At the r2SCAN+rVV10 level, a C atom (bonded to 2 F and C; one of 2 alike) of intact adsorbed hexafluorobutadiene on clean (101)-oriented anatase-type TiO2 surface (coverage = 0.86/nm2) (remark: at best metastable, as a reacted form is lower) shows a bond distance R(C–F) of 1.30 Å, a length of the C–C bond of 1.33 Å and a z − z(top heavy atom of the adsorbate-free surface) of 2.5 Å.